{"formula": "the reaction Ni(acac)2* → Ni(acac)* + acac* on Ni/Si-terminated NiSi(111) precovered with 2.6 N(CH3)2 per nm²", "case": "1.54 nm² cell, acac: acetylacetonate", "xc": "r²SCAN+rVV10//rev-vdW-DF2", "remark": "the same calculation in rev-vdW-DF2 missed its lab check on clean surfaces' barriers; the layer rearranges into a higher form than its reference, and a lower one may exist; a lower path may have been missed; any barrier to entering the layer is left out; DFT didn't follow the whole path; the top lies below the separated reactants or products", "TS energy vs. gas-phase reactant [eV]": -1.41}
{"formula": "α-cristobalite SiO2(101) with 4.9 single Si-OH groups per nm²", "case": "reaction O-Mn(EtCp)* + N2H4 → O-Mn(NHNH2)* + EtCpH (co-reactant's ligand exchange; following O-H* + Mn(EtCp)2 → O-Mn(EtCp)* + EtCpH; the grafted Mn is bonded to one O and one OH of the surface), A = 1.63 nm² per surface cell", "xc": "transition-state theory on RPBE//r²SCAN+rVV10", "remark": "r2SCAN+rVV10 missed its lab check on barriers", "log10 r (r in s⁻¹ per free site), from the gas phase at 1 Torr and 100 °C": -6.3, "log10 r (r in s⁻¹ per free site), from the gas phase at 1 Torr and 200 °C": -4.8, "log10 r (r in s⁻¹ per free site), from the gas phase at 1 Torr and 300 °C": -3.9, "log10 r (r in s⁻¹ per free site), from the gas phase at 1 Torr and 400 °C": -3.2, "log10(k/s⁻¹) from the adsorbed state at 100 °C": 1.6, "log10(k/s⁻¹) from the adsorbed state at 200 °C": 3.8}
{"formula": "substitutional gallium (Ga_Al) near the interface in an amorphous Al2O3-on-InGaZnO4 stack, both layers amorphous", "case": "1.3 Å from interface 2 in a-Al2O3, coordinated by 4 O", "xc": "TASK", "remark": "one site in one model; shallow levels aren't counted", "stable charge state q for any E_F in the a-InGaZnO4 gap [e]": 0.00}
{"formula": "Nb2N", "sg": "P-31m", "case": "Sn migration by the vacancy mechanism, on Nb's site, paired with a vacancy of Nb", "xc": "PBEsol on r²SCAN geometries", "remark": "the same calculation in r2SCAN missed its lab check", "activation energy for diffusion with a frozen-in vacancy concentration [eV]": 2.93}
{"formula": "Ga dangling bond with three N back-bonds plus an added Cl atom near the interface between SiO2 and the polar faces of Al0.25Ga0.75N", "case": "0.5 Å from interface 1 on the Al0.25Ga0.75N side, metal-face Al0.25Ga0.75N(0001) in contact with SiO2", "xc": "HISS", "remark": "one site in one model; the site was built around H, so may be tight; a lower structure may be missing; the passivant also bonds to other atoms; not checked against measurements", "E_pass (vs. Cl2 molecules, E_F at Al0.25Ga0.75N midgap, exothermic if negative) [eV]": -2.05, "defect passivation reaction energy from HCl evolving 1/2 H2, exothermic negative, E_F at midgap of Al0.25Ga0.75N [eV]": -1.03}
{"formula": "O vacancy near the interface of amorphous HfO2 on monolayer WSe2", "case": "4.6 Å from interface 1 in a-HfO2, coordinated by 4 Hf", "xc": "HSE06+D3(BJ)", "remark": "one site in one model; a metastable level; this method missed its lab check", "+1/0 transition energy above the valence-band top of single-layer WSe2 [eV]": 1.55, "adiabatic (+1/0) trap level below the monolayer WSe2 conduction band [eV]": 0.20, "thermodynamic transition level ε(+1/0) relative to the valence band maximum of amorphous HfO2 [eV]": 3.89, "energy from the +1/0 transition level up to the amorphous HfO2 CBM [eV]": 1.66}
{"formula": "wurtzite AlN", "sg": "P63mc", "case": "Ga on Al's site next to a vacancy of N, charge -2, spin 1/2, about Cs symmetry, nucleus: Al with 3 N at 1.94 to 1.96 Å, 2.71 Å from the atom with the most spin, mean of 2 alike", "xc": "PBEsol on HSE06 geometries", "e²qQ/h of ²⁷Al [MHz]": 6.12, "Voronoi atomic spin population ρ [electrons]": 0.176}
{"formula": "short-circuited Pt(001)/PbTiO3(001)/Pt(001) capacitor with a tetragonal P4mm film", "case": "thickness 17 cation planes, PbO termination, fcc Pt electrodes matched to the film, ideal abrupt single-domain, top-interface outermost cation layer fully replaced by Ba, P away from the top interface, planes counted from the top interface (the one P points away from)", "xc": "r²SCAN+rVV10", "remark": "not checked against measurements", "local cation–anion polar displacement normal to the interface at cation plane 13 [angstrom]": 0.42, "local cation–anion polar displacement normal to the interface at cation plane 14 [angstrom]": 0.32, "local cation–anion polar displacement normal to the interface at cation plane 15 [angstrom]": 0.43, "local cation–anion polar displacement normal to the interface at cation plane 16 [angstrom]": 0.32, "local cation–anion polar displacement normal to the interface at cation plane 17 [angstrom]": 0.44}
{"formula": "clean Si-Co-Si trilayer-terminated CoSi2(111)", "case": "surface Co atom (bonded to 7 Si, and to I of the adsorbate; 0.5 Å below the adsorbate-free surface's top heavy atom) beside reacted HfI4 (split into HfI3 (on Co and Si) and I (on Co and Si)), coverage 0.91 × 10¹⁴ cm⁻²", "xc": "PBEsol ΔSCF on r²SCAN+rVV10 geometries", "remark": "its lab check passed, but had no case like this; other products may be lower", "Co 2p3/2 BE shift from the substrate signal [eV]": -0.22}
{"formula": "Ru2Si", "sg": "Pnma", "case": "freestanding (100) thin film (t = 0.7 nm), slab of 16 atomic layers cleaved to leave Ru 0.18 Å above the underlying Si plane on each face", "xc": "RPBE on rescaled r²SCAN geometries", "remark": "functionals differ widely on its moments", "max. site magnetic moment [μ_B]": 0.00}
{"formula": "the reaction SiH4* → SiH3* + H* on Si-terminated Mo3Si(110) precovered with 7.4 Br per nm²", "case": "1.35 nm² cell", "xc": "RPBE//rev-vdW-DF2", "remark": "the layer rearranges into a higher form than its reference, and a lower one may exist; an adsorbed state may be short-lived", "reverse barrier referenced to the products adsorbed separately [eV]": 0.28}
{"formula": "single NbOCl2 sheet adopting the NbOI2 crystal structure", "case": "biaxial strain ε = -1%, zero polar displacement, lattice fixed to that of the polar phase", "xc": "LDA", "remark": "not checked against measurements; it has no polar well", "energy referenced to the polar configuration [meV per 8-atom cell]": 0.0}
{"formula": "clean (01-12) surface of Cr2O3", "case": "reaction Cr(HCOO)* + HCOOH(g) → Cr(HCOO)2* + H* (on O) at a top Cr atom (originally bonded to 5 O), surface area of 1.32 nm² per cell", "xc": "RPBE//r²SCAN+rVV10", "remark": "not checked against measurements; a state may be metastable", "reaction energy of the ligand's uptake [eV]": -0.75}
{"formula": "Mn solute diffusion in the bcc Mo lattice", "xc": "r²SCAN", "remark": "this method missed its lab check", "Mn_Mo–V_Mo pair migration barrier [eV]": 1.38}
{"formula": "one F atom on free-standing monolayer h-BN with a four-atom hole (one N and its three neighbours)", "case": "where it lands", "xc": "r²SCAN+rVV10", "ω_max of the guest (harmonic, fixed sheet) [cm⁻¹]": 734, "harmonic frequency of the adsorbate's 2nd highest mode (frozen substrate) [cm⁻¹]": 366, "3rd highest harmonic wavenumber of the guest with the sheet frozen [cm⁻¹]": 193}
{"formula": "interstitial oxygen near the SiO2-on-Si0.75Ge0.25(001) interface, Si0.75Ge0.25 strained to Si", "case": "interface 1, 1.9 Å into a-SiO2, charge +1: bonded to 1 Ge + 2 Si, charge -2: bonded to 2 Si", "xc": "HSE", "remark": "one site in one model; its depth differs with its charge", "total spin magnetic moment (q = +1) [μ_B]": 1, "d(O–Si), shortest bond of the O atom, q = +1 [angstrom]": 1.696, "IAO charge on the oxygen atom (q = +1) [e]": -0.85, "largest local magnetic moment by Hirshfeld analysis, on Ge, charge state +1 [μ_B]": 0.39}
{"formula": "chlorine substituting for oxygen in amorphous indium gallium zinc oxide (In:Ga:Zn = 1:4:1)", "xc": "DD-PBE0", "remark": "a learned potential made the glass; not checked against measurements; a lower hop is often missed; one hop doesn't show how mobile it is", "σ(E_m,min) over sites, Cl single hop, q = +1 [eV]": 0.37}
{"formula": "Al–amidinate bond cleavage in Al(N(CH3)2)(Me-amd)* yielding Al(N(CH3)2)* + Me-amd* on RuAl(110) with Al/Ru termination", "case": "Me-amd: N,N'-dimethylacetamidinate", "xc": "RPBE//rev-vdW-DF2", "remark": "this method puts whole depositions too far uphill", "ΔE of reaction with adsorbates at infinite separation [eV]": 0.22}
{"formula": "Na on Hf's site in amorphous Hf41Si11N48", "case": "mean over sites", "xc": "RPBE on r²SCAN geometries", "remark": "not checked against measurements; a learned potential made the glass; sites were chosen for an easy hop of the host's atom", "binding energy with an adjacent hafnium vacancy, positive when binding is favorable [eV]": -0.21}
{"formula": "amorphous In-Ga-Zn oxide (In:Ga:Zn = 5:1:6)", "case": "Zn atom (neighbours O at 1.90, 1.95, 1.99 and 2.09 Å; nearest metal Zn at 2.89 Å; 2.65 Å from the defect) at interstitial H (charge +1; as a hydroxyl; nearest metals Zn at 2.5 Å, Zn at 2.5 Å, Zn at 2.5 Å, Zn at 2.6 Å and Zn at 2.8 Å)", "xc": "r²SCAN", "remark": "such values missed their lab check; a learned potential made the glass; includes a lasting rearrangement of the glass", "⁶⁷Zn quadrupolar coupling constant C_Q [MHz]": 22.5, "quadrupolar asymmetry": 0.63}
{"formula": "bare θ-TaN(0001), ending in Ta", "case": "surface Ta atom (bonded to 3 N, and to O of the adsorbate; level with the adsorbate-free surface's top heavy atom; one of 6 alike) beside reacted RuO4 (split into Ru (on Ta) and 4 × O (on Ta)), coverage 1.12 per nm²", "xc": "PBEsol ΔSCF on r²SCAN+rVV10 geometries", "remark": "its lab check passed, but had no case like this; the surface is metastable, as it has a lower form; other products may be lower", "Ta 4f7/2 BE shift from the substrate signal [eV]": -0.35}
{"formula": "the reaction CH2CHCH(CH2)O* + O* → CH2CCH(CH2)O* + OH* on Ir(100)", "xc": "harmonic transition-state theory on RPBE//rev-vdW-DF2", "log10 of the forward rate constant in s⁻¹ at 200 °C, per site at unit coverages": 1.3, "log10 of the forward rate constant in s⁻¹ at 300 °C, per site at unit coverages": 3.3, "log10 of the forward rate constant in s⁻¹ at 400 °C, per site at unit coverages": 4.8, "lg(k_rev/s⁻¹) at 300 °C, site-normalised, unit coverages": 1.5}
{"formula": "bare (100) surface of MgO", "case": "ordered monolayer of the thiol C18H38S (R-SH → RS* + H*, R = octadecyl, H* on a surface anion)", "xc": "r²SCAN+rVV10 on rev-vdW-DF2 geometries", "remark": "this kind of calculation missed its lab check; at one density or more, protons moved, so the layer isn't quite the equation's product", "grafting density giving the lowest per-molecule energy (of 3.25, 3.79 and 4.55) [molecules/nm²]": 4.55}
{"formula": "shorted capacitor of polar (Pca21) Hf0.5Zr0.5O2 (001) on Ti-ended TiN(111) and under Ir(111)", "case": "8 cation planes thick, ordered alloy, rock-salt TiN and fcc Ir strained to fit the film, abrupt single-domain model, polarization counted from cubic fluorite", "xc": "r²SCAN+rVV10", "remark": "not checked against measurements", "lower principal strain of the bottom electrode to fit the film (positive if tensile) [%]": 1.2, "higher principal strain of the bottom electrode to fit the film (positive if tensile) [%]": 1.4, "lower principal strain of the top electrode to fit the film (positive if tensile) [%]": -3.6, "higher principal strain of the top electrode to fit the film (positive if tensile) [%]": 6.9}
{"formula": "reaction 5 TiCpCl3(g) + 23 SiH4(g) → Ti5Si3(s) + 5 cyclo[CH(SiH3)CHCHCHCH](g) + 15 SiH3Cl(g) + 16 H2(g)", "xc": "optB88-vdW//rev-vdW-DF2", "remark": "this method missed its lab check, putting depositions too far uphill", "electronic reaction energy ΔE_r [eV]": 7.25, "Gibbs reaction energy at 200 °C, all gases at 1 bar each [eV]": 2.04, "Gibbs reaction energy at 300 °C, all gases at 1 bar each [eV]": 1.06, "Gibbs reaction energy at 400 °C, all gases at 1 bar each [eV]": 0.01}
{"formula": "Ge4SeS3", "sg": "P-1", "case": "Hf on Ge's site, an ordered alloy, on the 2i site with 3 S neighbours at a mean 2.44 Å, with the pure elements as reservoirs", "xc": "HSE", "remark": "a hybrid suits this metal reservoir poorly; not checked against measurements", "formation energy (E_F = E_g/2) [eV]": -1.43, "ground-state defect charge for E_F − E_V = E_g/2 [e]": 2, "charge-state +2 formation energy (E_F at the VB maximum) [eV]": -3.06, "charge-state +1 formation energy (E_F at the VB maximum) [eV]": -2.19, "charge-state 0 formation energy (E_F at the VB maximum) [eV]": -0.97}
{"formula": "hydroxyl-terminated bixbyite In2O3(111) with 3.4 bridging OH groups per square nanometer", "case": "Si atom (in C4H13N2Si; bonded to H and 2 N, and to O of the surface) of the adsorbed product of the step O-H* + SiH(NMe2)3 → O-SiH(NMe2)2* + HNMe2, coverage 0.56 × 10¹⁴ cm⁻²", "xc": "r²SCAN on r²SCAN+rVV10 geometries", "remark": "the product may have lower forms", "Q_Bader of Si (ground state) [e]": 3.00, "Bader charge on core-ionised Si, counting the hole's positive charge [e]": 2.81, "Bader electrons gained by the adsorbate upon core-hole creation (overestimates the charge transfer)": 0.32}
{"formula": "amorphous InGaZnO_x (In/Ga/Zn molar ratio 1/1/4)", "case": "Zn atom (bonded to 4 O; 2.60 Å from the defect) at interstitial H (charge -1; as a hydroxyl; nearest metals Ga at 2.5 Å, Zn at 2.6 Å, Zn at 2.6 Å, Zn at 2.9 Å and Ga at 2.9 Å)", "xc": "r²SCAN", "remark": "not checked against measurements; a learned potential made the glass; it may ionize in a larger cell; metals trap two of the electrons, and in HSE06 such forms are almost never as stable as charge +1; without the cell's charged background, about 0.2 eV higher per unit of positive charge; with the core hole its sign may differ", "initial-state ΔBE(Zn 1s) vs. the Zn mean in the defect-free film [eV]": 0.40, "initial-state Zn 1s core-level shift (CLS) from the same atom's binding energy in the pristine structure [eV]": 0.01}
{"formula": "unsupported (100) nanosheet comprising 6 cationic layers of orthorhombic Pca21-HfO2", "case": "1×2 surface cell, polar axis c, bare, 2 Sc on the Hf sublattice and 1 O vacancy per 51 Å² cell, defects in the middle layers", "xc": "r²SCAN on r²SCAN+rVV10 geometries", "remark": "not checked against measurements; the doped film is only metastable; includes a rearrangement of a face", "E_sol(Sc), bixbyite Sc2O3 consumed, monoclinic HfO2 released [eV per Sc]": 0.623, "magnitude of the dopant-induced change in the vacuum potential step across the slab [eV]": 0.27}
{"formula": "gaseous Ti(OMe)4(OMe2)", "case": "name: (dimethyl ether)tetramethoxotitanium", "xc": "ωB97X-D3(BJ)", "ZPE [eV]": 6.821}
{"formula": "ferroelectric LiTaO3", "case": "Cu_{i} center", "xc": "r²SCAN with HSE06 band edges", "remark": "a lower state may be missing; less sure for a partly filled d or f shell; the host's gap is unsure; the guest may have taken a host atom's site", "triple donor level (3+/2+) above E_v [eV]": 1.89, "triple donor level (3+/2+) below E_c [eV]": 3.55, "double donor level (2+/1+) above E_v [eV]": 2.85, "double donor level (2+/1+) below E_c [eV]": 2.59}
{"formula": "anatase TiO2(001) hydroxylated to 4.7 terminal OH groups/nm²", "case": "C atom (bonded to 3 H and In; one of 3 alike) of intact adsorbed InMe3, coverage 0.78 × 10¹⁴ cm⁻²", "xc": "HSE06 ΔSCF on r²SCAN+rVV10 geometries", "remark": "its lab check passed, but had no case like this; the real surface's full reconstruction is left out", "C 1s binding energy (referenced to the vacuum level of the adsorbate-free surface, calibrated to one measured line) [eV]": 288.55}